Simulation summary

r²SCAN run on Y2Mo2C3 [C2/m] finished: mean atomic volume = 14.8 Å³ per atom